{"formula": "intermetallic Mo2RhCu", "sg": "Pmmm, orthorhombic", "xc": "MS-PBEl", "remark": "doubtful: it includes the strain energy of another functional's geometry", "heat of formation [eV per atom]": 0.0}
{"formula": "calcium zinc oxide CaZn5O6", "sg": "C222, orthorhombic", "xc": "DFT (PBEsol)", "heat of formation [eV per atom]": -1.7}